We ran DFT-r2SCAN on double perovskite Gd2ZnTiO6 and found that its smallest cell that fits Ge(001) within 2% is 129 Å² and its strain at the best simple match to Ge(001) is 4.5 %.